Computed values

Formula	Symmetry	System	Functional	Remark	Result
orthorhombic Pd2NiSe4	Imma, No. 74	neutral nickel on the selenium site (next to 2 Ni and 2 Pd), supercell of 28 atoms	DFT (r2SCAN)	-	mean outward relaxation of the nearest neighbours around the defect 0.003 Å; displacement d_max of the most displaced host atom 0.081 Å
rhombohedral Sr2PtAl	R3m, No. 160	neutral aluminum vacancy, supercell of 28 atoms	DFT (r2SCAN)	-	mean outward relaxation of the nearest neighbours around the defect 0.245 Å; displacement d_max of the most displaced host atom 0.246 Å
monoclinic CeRuSn	C2/m, No. 12	(001) face, 14.4 Å thick film	r²SCAN+SOC	-	calculated band gap Eg 0.00 eV
CdIn2O4	I41/amd	C substituting for O, 1 in 16	DFT (r2SCAN)	-	cell spin magnetic moment 1.999 Bohr magnetons; largest local spin magnetic moment μ_spin 0.735 Bohr magnetons
tetragonal CeCoGe3	I4mm, No. 107	(100) face, 10.6 Å thick film	hybrid DFT (HSE06)	doubtful	DOS within ~0.2 eV of EF 0.460 states/eV per atom
rhombohedral ErAl3B4O12	R32, No. 155	-	hybrid DFT (HSE06)	-	largest local spin magnetic moment μ_spin 2.979 Bohr magnetons
monoclinic Pb4Sn2Te5Se	C2/m, No. 12	-	PET-OMAD-S (machine-learned potential)	-	K0 42 GPa
tetragonal CaY2Au3	P4/mmm, No. 123	(110) face, 10.1 Å thick film	DFT (PBEsol)	-	work function Φ 3.23 eV
monoclinic TaSi7C8	Cm, No. 8	neutral silicon on the carbon site (site 2 of 8), supercell of 32 atoms	WC	-	DOS within ~0.4 eV of EF 0.118 states/eV per atom
trigonal Ba3Ti2MnO9	P-3m1, No. 164	neutral oxygen vacancy (next to 1 Mn and 1 Ti), supercell of 30 atoms	PBEsol+DMFT	-	largest screened d-shell local moment in the paramagnetic phase 3.845 Bohr magnetons; largest instantaneous d-shell moment m_inst 3.936 Bohr magnetons
trigonal Na2ThF6	P-31m, No. 162	-	hybrid DFT (HSE06)	-	formation energy from the elements -3.67 eV/atom
orthorhombic Ti2ZnO	Cmcm, No. 63	(001) face, 4.1 Å thick film	hybrid DFT (HSE06)	-	calculated band gap Eg 0.00 eV
triclinic SiSTe	P-1, No. 2	antimony substituting for silicon, site fraction 1/12	rev-vdW-DF2	-	substitutional energy 1.38 eV
tetragonal NbW5Mo2	I4/mmm, No. 139	neutral tungsten vacancy (next to 8 W), supercell of 32 atoms	HISS	-	DOS within ~0.4 eV of EF 0.384 states/eV per atom
MgCdSSe	Pm	Cl substituting for S (next to 3 Cd and 1 Mg), 1 in 8	DFT (r2SCAN)	-	substitutional energy 1.01 eV
monoclinic WAlO4	C2/m, No. 12	lead substituting for aluminum, site fraction 1/6	DFT (PBEsol)	doubtful: two programs disagree under PBEsol	largest local spin magnetic moment μ_spin 0.402 Bohr magnetons